Calculated properties

PET-OMat-S (machine-learned potential) predicts that monoclinic Li₂AsPSe₄ (Cm) has an enthalpy of mixing ΔH_mix from the C2/m end members LiAsSe₂ and LiPSe₂ of 7.640 meV per atom.